{"formula": "PtPb₃Se₂Te₂", "sg": "Pm, monoclinic", "xc": "revPBE", "remark": "doubtful: it includes the strain energy of another functional's geometry", "formation energy [eV atom⁻¹]": -0.32}